Computed values

compound & symmetry & case & theory & substitution energy [eV] \\
\hline
cubic SnTa$_3$ & Pm$\bar{3}$n & Sn-site Lu (Lu$_\text{Sn}$), 1 out of 8 & PET-OMAD-S (machine-learned potential) & 1.86 \\